Simulation summary

Formula & Symmetry & System & Theory & Remark & Mean Fermi velocity [×10⁵ m/s] \\
\hline
cubic scandium iridium silicide (Sc$_{4}$Ir$_{7}$Si$_{6}$) & Im$\bar{3}$m & r2SCAN structure & LAK & - & 3.51 \\
hcp Hf & - & r2SCAN structure & DFT-HSE06 & - & 6.36 \\
tetragonal magnesium iridium beryllium boride (Mg$_{2}$Ir$_{5}$BeB$_{2}$) & P4/mbm & r2SCAN structure & DFT-r2SCAN & - & 6.99 \\
triclinic copper molybdenum selenide (Cu$_{2}$Mo$_{3}$Se$_{4}$) & P$\bar{1}$ & r2SCAN structure, axes a < b < c & LAK & - & 1.73 \\
hexagonal ordered Mg$_{0.625}$Hg$_{0.375}$ & P6$_{3}$/mcm & r2SCAN structure & DFT-PBEsol & - & 9.40 \\
Mg3Au & P63cm & r2SCAN structure & DFT-PBEsol & - & 9.26 \\
tetragonal lanthanum iridium germanide (LaIrGe$_{3}$) & I4mm & r2SCAN structure & LAK & - & 6.65 \\
half-Heusler MgNiSb & F$\bar{4}$3m & r2SCAN structure & DFT-PBEsol & - & 7.28 \\
beta′-AgZn & Pm-3m & r2SCAN structure & DFT-PBEsol & - & 14.8 \\
hexagonal CaPt$_{5}$ intermetallic & P6/mmm & r2SCAN structure & LAK & - & 6.31 \\
tetragonal Nb$_{5}$GaSn$_{2}$ intermetallic & I4/mcm & r2SCAN structure & r²SCAN + spin-orbit coupling & - & 3.48 \\
T′-La$_{2}$PdO$_{4}$ & I4/mmm & r2SCAN structure & r²SCAN + spin-orbit coupling & it has a gap, or nearly one, in some functional, so may be no metal & 4.19 \\